We ran PBEsol on HSE06 geometries on the Mg-vacancy pair (MgB–VN) in h-boron nitride (P6_3/mmc) (at the measured lattice, charge +1, spin 1/2, about Cs symmetry, nucleus: Mg with 3 N at 1.98 to 2.19 Å, part of the defect, 1.98 Å from the atom with the most spin) (remark: the isotropic part lacks core polarization) and found that its isotropic ²⁵Mg hyperfine coupling a is 6.64 MHz and its axial ²⁵Mg hyperfine coupling b (A∥ = a + 2b) is -0.85 MHz.
When interstitial Pd in In3AlAs4 (P-43m) (an ordered alloy, in the growth that favours it most, with chemical potentials relative to the elements of -0.78 eV for Pd) is calculated with r2SCAN+rVV10 with HSE06 band edges (remark: a lower state may be missing; not checked against measurements), the formation energy with Fermi level at valence band top (charge +2) is 1.78 eV, the formation energy with Fermi level at valence band top (charge +1) is 1.40 eV, the formation energy with Fermi level at valence band top (charge 0) is 1.60 eV and the formation energy with Fermi level in mid gap is 1.60 eV.
When the Sr-Ti pair (SrHf–TiHf) in hafnium zirconate (HfZrO4) (Pc) (polar orthorhombic phase, Hf and Zr in alternate (001) planes, charge -1, spin 1/2, about C1 symmetry, nucleus: Zr with 7 O at 2.02 to 2.40 Å, 2.1 Å from the atom with the most spin) is calculated with r2SCAN on HSE06 geometries (remark: this charge is never the stable one; the isotropic part is numerically unsure by about 3 MHz; the isotropic part lacks core polarization; in a test radical the isotropic part was over 25% off the all-electron value), the isotropic ⁹¹Zr hyperfine coupling a is 11.4 MHz.
We ran ωB97M-V/SMD//B3LYP-D4 with no outer waters on the aqueous [Hg(C3H3O4)(H2O)4]⁺ ion (distorted trigonal bipyramidal, singlet, ligand bound by 1 carboxyl O, protonated at carboxyl O; ligand, in any protonation state: malonate) and found that its Wiberg bond order from Hg to the ligand's carboxyl O is 0.27, its lowest Wiberg bond order from Hg to water is 0.08 and its highest Wiberg bond order from Hg to water is 0.13.
We ran HSE on the S-Sc pair (SN–ScAl) in aluminium nitride (AlN) (charge 0, spin 1/2, about Cs symmetry, nucleus: Al with 3 N at 1.85 to 1.87 Å and 1 S at 2.19 Å, 3.71 Å from the atom with the most spin, mean of 2 alike) and found that its quadrupole coupling eQVzz/h of ²⁷Al is 10.5 MHz, its field-gradient asymmetry η is 0.28, its net spin on the atom (in its Voronoi cell) is 0.009 electrons, its net s spin on the atom (in its PAW sphere) is 0.001 electrons and its net p spin on the atom (in its PAW sphere) is 0.003 electrons.
When an O atom (of a hydroxyl; neighbours Zn at 1.94 Å (which has 4 O), In at 2.14 Å (5 O); H at 0.976 Å; 0.98 Å from the defect) at interstitial H (charge -1; as a hydroxyl; nearest metals Zn at 2.3 Å, In at 2.5 Å, Ga at 2.8 Å, In at 3.0 Å and Zn at 3.2 Å) in amorphous mixed oxide of indium, gallium and zinc in the atomic proportions 5:1:6 is calculated with HSE06 ΔSCF on r2SCAN geometries (remark: a learned potential made the glass; it may ionize in a larger cell; metals trap two of the electrons, and in HSE06 such forms are almost never as stable as charge +1; includes a lasting rearrangement of the glass; without the cell's charged background, about 0.2 eV higher per unit of positive charge), the core-level O 1s binding-energy shift (relative to its element's mean in the defect-free film) is 1.31 eV.
When a Si dangling bond (backed by three O) near the interface of SiO2 on Si(001) (model 3) (3.6 Å into the amorphous SiO2 from interface 2, total charge 0, reaction: Si-H + NH3 → Si-NH2 + H2) is calculated with RPBE (remark: one path at one site in one model; the products have a lower arrangement; not checked against measurements), the reverse barrier is 1.52 eV.
We ran r2SCAN+rVV10 on the reaction I* + H* → HI(g) (recombinative desorption) at the two atoms of one dimer (Ge-I and Ge-H) on otherwise clean Ge(001)-2×1 (2.56 nm² cell) (remark: not checked against measurements) and found that its reaction energy (to the separated products) is 2.24 eV.
When the reaction Si2Cl6* → 2 SiCl3* on Ni-terminated δ-Ni2Si(100) (axes b < a < c) precovered with 13.4 Si per nm² (1.05 nm² cell) is calculated with RPBE//rev-vdW-DF2 (remark: the surface itself rearranges; a lower path, on which other bonds change too, may exist; only an estimate, as no saddle converged), the reverse activation barrier from the separately adsorbed products is 2.90 eV.
When a surface F atom (bonded to Hf; 0.5 Å below the adsorbate-free surface's top heavy atom) beside intact adsorbed HF on fluorinated monoclinic HfO2(-111), with 18.3 F per nm² (coverage 0.76 per nm²) is calculated with PBEsol ΔSCF on r2SCAN+rVV10 geometries (remark: its lab check passed, but had no case like this; the surface is metastable, as it has a lower form; a bond of the surface opens), the core-level F 1s binding energy (from the vacuum level of the adsorbate-free surface, calibrated to one measured line) is 691.10 eV.
We ran r2SCAN+rVV10 on a 3-layer stack of α-In2Se3-type In2S3 (fourfold side up) in AcBbA BaCcB CbAaC stacking (sites lettered from the bottom, anions in capitals) (remark: not checked against measurements; rough, as the gap is nearly or fully closed; a negative gap means that bands overlap) and found that its calculated band gap is -0.04 eV.
We ran HISS on N_O defect near the interface between amorphous Al2O3 and the amorphous InGaZnO4 beneath it (2.7 Å into the amorphous Al2O3 from interface 1) (remark: one site in one model; a metastable level in HSE06; includes a wider rearrangement of the stack; an unsure charge correction; its depth differs with its charge; the same calculation in HSE06 missed its lab check) and found that its transition level above valence band of amorphous InGaZnO4 (+4/+3) is 3.22 eV.
When Se on As's site next to a vacancy of Ga in zinc-blende GaAs (F-43m) (charge -1, spin 1/2, about Cs symmetry, nucleus: As with 3 Ga at 2.43 to 2.47 Å, with the most spin, mean of 2 alike) is calculated with HSE (remark: probably depends on the cell's size), the quadrupole coupling eQVzz/h of ⁷⁵As is 47.7 MHz, the field-gradient asymmetry η is 0.43, the net spin on the atom (in its Voronoi cell) is 0.270 electrons, the net s spin on the atom (in its PAW sphere) is 0.019 electrons and the net p spin on the atom (in its PAW sphere) is 0.136 electrons.
When the Si-O hydrolysis step in acidic wet etching of SiGe (modeled by the Si(GeH3)3-OH cluster) with aqueous H3O⁺ (3 further explicit waters, etchant at 1 mol/L, associative path) is calculated with LC-ωPBE-D3(BJ)/SMD//B3LYP-D4 (remark: this method missed its lab check; probably too high, as the hydronium must stay beside the bond), the Gibbs energy barrier at 25 °C (largest rise from the reactants or any minimum reached first) is 62.2 kJ/mol and the log10 of the Eyring rate per bond in s⁻¹ (25 °C, 1 mol/L of etchant) is 1.9.
We ran optB86b-vdW on r2SCAN geometries on Cr migration by the vacancy mechanism in Ti2AlC (P63/mmc) (on Al's site, paired with a vacancy of Al) (remark: the same calculation in r2SCAN missed its lab check) and found that its activation energy of diffusion at a fixed vacancy concentration is 0.73 eV.
When CH2 adsorbed at Ru(0001) with 1.9 nm⁻² of pre-adsorbed chd (1.59 nm² cell, chd: 1,3-cyclohexadiene) is calculated with optB88-vdW//rev-vdW-DF2 (remark: the same calculation in rev-vdW-DF2 missed its lab check on clean surfaces), the formation energy (against CH4(g) and H2(g)) is 0.66 eV.
We ran r2SCAN-D4//ωB97X-D3(BJ) on the gas-phase adduct of SiCl(OH)3 with H2O preceding protonolysis to Si(OH)4 and HCl (singlet) (remark: not checked against measurements) and found that its enthalpy at 298 K relative to the separated reactants is -30.3 kJ/mol.
When a (001) slab in vacuum with 6 cation layers cleaved from bulk α-PbO2-type GeO2 (space group Pbcn) (indexed on a 4.3 × 5.3 × 4.8 Å cell, bare) is calculated with LDA on r2SCAN+rVV10 geometries (remark: not checked against measurements), the surface energy (mean of both faces) is 1.57 J/m2.
When a surface O atom (bonded to 4 La; 1.1 Å below the adsorbate-free surface's top heavy atom) beside reacted SiH2I2 (split into H2ISi (on La and O) and I (on La)) on bare hexagonal La2O3(0001) (coverage 0.83 per nm²) is calculated with PBEsol ΔSCF on r2SCAN+rVV10 geometries (remark: its lab check passed, but had no case like this; the substrate's O line converged slowly; other products may be lower; a little less sure, as it converged slowly), the core-level O 1s binding-energy shift (relative to the substrate's own line) is -0.29 eV.
When antipolar orthorhombic (Pbca) ZrO2 with Al on 12.5% of the cation sites and compensating vacancies on 3.12% of the O sites, with the dopants filling adjacent cation planes in turn, normal to the polar phase's a axis (stress-free, Zr28Al4O62 cell) is calculated with HSE06 on r2SCAN+rVV10 geometries (remark: not checked against measurements), the calculated band gap (counting any defect levels) is 5.10 eV.
When the P-4m2 phase of GaAlAs2 with carbon substituted for 3.12% of its aluminum atoms (3.4×10²⁰ dopants per cm³) (ordered alloy, periodic array of neutral dopants, at the undoped r2SCAN lattice, no spin-orbit coupling) is calculated with LAK on r2SCAN geometries (remark: not checked against measurements), the calculated mean energy of the majority-spin impurity band in the gap (above the valence band edge) is 1.21 eV, the calculated bottom of the majority-spin impurity band in the gap (above the valence band edge) is 0.86 eV, the calculated top of the majority-spin impurity band in the gap (above the valence band edge) is 1.31 eV, the filling of the majority-spin impurity band in the gap is 92 %, the share on C of the majority-spin impurity band in the gap is 21 % and the share on C's neighbors of the majority-spin impurity band in the gap is 38 %.
When the aqueous reaction SiHF(SiH3)2 + HOCl → HCl + SiHF(SiH3)(OSiH3) (undissociated molecules at 1 mol/L in pure water, no explicit solvent) is calculated with PBE0-D3(BJ)/SMD//B3LYP-D4 (remark: checked against only a few measurements), the Gibbs energy of reaction at 25 °C is -417.3 kJ/mol.
We ran HSE06 ΔSCF on r2SCAN+rVV10 geometries on a surface C atom (bonded to 3 H, and to O of the adsorbate; 3.1 Å above the adsorbate-free surface's top heavy atom) beside reacted RuO4 (turned into CH3O4Ru (with CH3 from the slab, on Si)) on CH3-terminated α-cristobalite SiO2(101) (4.9 Si-CH3/nm²) (coverage 0.61 per nm²) (remark: its lab check passed, but had no case like this; other products may be lower) and found that its core-level C 1s binding energy (from the vacuum level of the adsorbate-free surface, calibrated to one measured line) is 291.97 eV.
When the Si-Si pair (SiY–SiY) in cubic yttrium sesquioxide (Ia-3) (charge +1, spin 1/2, on the Y site with 6 O at a mean 2.28 Å and the Y site with 6 O at a mean 2.28 Å, about C1 symmetry, nucleus: Si with 4 O at 1.66 to 1.69 Å, part of the defect, 3.78 Å from the atom with the most spin) is calculated with DD-PBE0 on HSE06 geometries (remark: this charge is never the stable one), the net spin on the atom (in its Voronoi cell) is 0.005 electrons.
When a surface Cu atom (bonded to 9 Cu, and to S of the adsorbate; 0.1 Å above the adsorbate-free surface's top heavy atom; one of 2 alike) beside intact adsorbed Et2S on bare Cu(111) surface (coverage 1.14 per nm²) is calculated with PBEsol ΔSCF on r2SCAN+rVV10 geometries (remark: its lab check passed, but had no case like this), the core-level Cu 2p3/2 binding energy (from the Fermi level, calibrated to one measured line) is 932.82 eV and the core-level Cu 2p3/2 binding-energy shift (relative to the substrate's own line) is 0.01 eV.
We ran LAK on r2SCAN geometries on an O atom (bonded to 3 In; 3.76 Å from the defect) at an O vacancy (charge +2; the missing O was bonded to 3 In; nearest metals In at 2.4 Å, In at 2.5 Å, Zn at 2.8 Å, In at 3.2 Å and In at 3.4 Å) in indium zinc oxide (amorphous, 2 In per 1 Zn) (remark: such values missed their lab check; a learned potential made the glass) and found that its quadrupole coupling C_Q of ¹⁷O is 4.11 MHz.
We ran DFT-LDA on wurtzite Al0.67Sc0.33N co-doped with Zn (4.17% of cation sites) and Hf (4.17% of cation sites) (stress-free, one quasi-random Al28Sc16Hf2Zn2N48 cell, uniform polarization reversal through the layered hexagonal structure) (remark: the same calculation in r2SCAN+rVV10 missed its lab check; real films switch at far lower fields) and found that its intrinsic coercive field from the path's steepest slope (forward) is 5.4 MV/cm and its intrinsic coercive field from the path's steepest slope (backward) is 4.4 MV/cm.
When a Zn atom (bonded to 4 O; 2.35 Å from the defect) at interstitial H (charge +1; as a hydroxyl; nearest metals Zn at 2.3 Å, Ga at 2.6 Å, In at 2.6 Å, In at 2.7 Å and Ga at 2.9 Å) in amorphous mixed oxide of indium, gallium and zinc in the atomic proportions 2:3:1 is calculated with HSE06 on r2SCAN geometries (remark: such values missed their lab check; a learned potential made the glass), the quadrupole coupling C_Q of ⁶⁷Zn is 21.7 MHz.
We ran optB88-vdW//rev-vdW-DF2 on the surface step CH3N(CH3)CHC(CH3)O* → N(CH3)2* + CH3C(CH)O* on aluminum/copper-terminated η2-CuAl(001), cell axes b < c < a (remark: not checked against measurements) and found that its reaction energy (each species adsorbed separately) is -0.83 eV.
When a Si dangling bond back-bonded to three Si atoms near the HfSiO4/Si(001) interface (0.6 Å into the Si from interface 1, the upper (001) face of Si against HfSiO4, total charge +1, reaction: Si-H + H on an anion → bare Si + H2) is calculated with HISS (remark: one path at one site in one model; the H2 is bound to the site; the reactants have a lower arrangement; the same calculation in HSE06 missed its lab check), the energy of the initial state relative to the neutral dangling bond alone, H2 in the gas and a hole at the valence edge of Si is -0.90 eV.
We ran PBEsol with a finer k-mesh on r2SCAN+rVV10 geometries on (001)-oriented polar orthorhombic Hf0.5Zr0.5O2 (space group Pca2_1) between short-circuited titanium-terminated TiN(111) electrodes (8 cation planes thick, ordered alloy, rock-salt TiN strained to fit the film, abrupt single-domain model, polarization counted from cubic fluorite, with Zr in place of all the outermost cations at its top interface, polarized away from the top interface) (remark: the same calculation in HSE06 missed its lab check; the film became distorted at an interface) and found that its electron barrier (interface that the polarization points away from) is 0.84 eV, its electron barrier (interface that the polarization points toward) is 0.31 eV, its hole barrier (interface that the polarization points away from) is 3.17 eV and its hole barrier (interface that the polarization points toward) is 3.70 eV.
We ran r²SCAN on interfacial Zr in Mo(110)/bcc Ta(110) matched in a coincidence cell (one solute atom per 0.63 nm², matched at 9:8 surface cells, rotated by 19.5°, Ta strained by 1.1% and 1.1%) (remark: this method missed its lab check; an idealized interface, with no sites tried inside the Ta; an atom of the conductor has entered the other material) and found that its Rice-Wang change in the work of separation per solute atom (negative if embrittling) (solute on the Ta fracture surface) is 0.41 eV and its change in the work of separation per area (solute on the Ta fracture surface) is 0.10 J/m².